HSE06 run on ScAgTiSeS3 [C2/m] (remark: doubtful: it includes the strain energy of another functional's geometry) finished: ΔH_mix relative to ScAgTiS4 (Imma) and ScAgTiSe4 (Imma) = 10.98 meV per atom